{"compound": "BeCd3S3Se", "space_group": "P3m1, trigonal", "method": "DFT-r2SCAN", "theoretical minimum vertical band gap [eV]": 1.490}
{"compound": "PdHgO2", "space_group": "Pmna, orthorhombic", "system": "at the lattice parameters of CdPdO2", "method": "HSE06@PBE", "theoretical minimum vertical band gap [eV]": 1.251}
{"compound": "AuBr", "system": "2D sheet, biaxial strain ε∥ = +2%", "method": "DFT-PBEsol", "theoretical minimum vertical band gap [eV]": 2.094}
{"compound": "SnSi6C7", "space_group": "R3m", "system": "-1% biaxial strain in the (0001) plane", "method": "GFN1-xTB (tight binding)", "theoretical minimum vertical band gap [eV]": 2.622}
{"compound": "α-CsCl", "space_group": "Pm-3m", "method": "GW (G0W0 from PBE)", "theoretical minimum vertical band gap [eV]": 7.829, "experiment": "band gap = 8.4 eV (approximate, exciton absorption not clearly separated, optical absorption)"}
{"compound": "TiO2-II", "space_group": "Pbcn", "system": "+1% uniaxial strain along [010]", "method": "DFT-PBEsol", "theoretical minimum vertical band gap [eV]": 2.651, "experiment": "unstrained TiO2 (anatase, I41/amd): smallest direct gap = 3.5 eV"}
{"compound": "NbTaLi8K2O10", "space_group": "P1, triclinic", "method": "DFT-HSE06", "theoretical minimum vertical band gap [eV]": 5.711}
{"compound": "MgS2", "space_group": "R-3m, rhombohedral", "method": "HSE06@PBE", "theoretical minimum vertical band gap [eV]": 2.176}
{"compound": "CuSbS2", "space_group": "Pnma", "system": "+5.4% shear strain between [100] and [001]", "method": "DFT-HSE06", "theoretical minimum vertical band gap [eV]": 1.735, "experiment": "unstrained CuSbS2 (Pnma): smallest direct gap = 1.6 eV (300 K, optical absorption)"}
{"compound": "SnGeSiN4", "space_group": "P21/m, monoclinic", "system": "-2% equibiaxial strain in (001)", "method": "HSE06@PBE", "theoretical minimum vertical band gap [eV]": 3.361}
{"compound": "HfGeZr2O8", "space_group": "P1, triclinic", "system": "+1.5% [100] uniaxial strain", "method": "HSE06@PBE", "theoretical minimum vertical band gap [eV]": 5.757}
{"compound": "LaScAl2O6", "space_group": "Imm2", "system": "+3% biaxial strain in the (010) plane", "method": "DFT-PBEsol", "theoretical minimum vertical band gap [eV]": 3.576}